Task: estimate the MACE-MPA-0 (machine-learned potential) result for Ni$_{6}$PtFe$_{7}$ (No. 123).
Answer: C$_{44}$ 112.0 GPa and polycrystalline Poisson's ratio ν (Hill average) 0.301

Task: estimate the r²SCAN result for the (100) surface of GdZnAsO (P4/nmm) (7.9 Å film).
Answer: max. atomic spin moment m$_{s}$ 6.914 μB